Computed values

Calculations on Pb4GeCSn2 in #115 (SL with (m, n) = (2, 2)) with PET-OMAD-S (machine-learned potential) (remark: doubtful: it relaxed to a cell whose proportions differ from the given one's by over 8%) yield a formation energy per atom of 0.7 eV per atom.
With PET-MAD-S 1.6 (machine-learned potential), we obtain for Y3SiGeF in #25 (SL with (m, n) = (1, 1)) (remark: doubtful: it relaxed to a cell whose proportions differ from the given one's by over 8%) a formation energy per atom of -1.3 eV per atom.